{"formula": "BaBi2O6", "sg": "P-31m", "xc": "HSE06, on the structure from r²SCANh", "electronic contribution to the relative permittivity at the HSE06 level": 3.70}